{"compound": "amorphous InGaZnO4 (cooled at 3 K/ps)", "system": "O atom (bonded to 1 In, 1 Ga and 1 Zn; 3.27 Å from the defect) (the lower in coupling of 2 such) at an O vacancy (charge 0; the missing O was bonded to 1 In, 1 Ga and 2 Zn; nearest metals Zn at 1.4 Å, Zn at 1.7 Å, In at 2.3 Å, Ga at 2.7 Å and Ga at 3.1 Å)", "method": "LAK on r2SCAN geometries", "remark": "such values missed their lab check; a learned potential made the glass; includes a lasting rearrangement of the glass", "C_Q(¹⁷O) [MHz]": 2.88}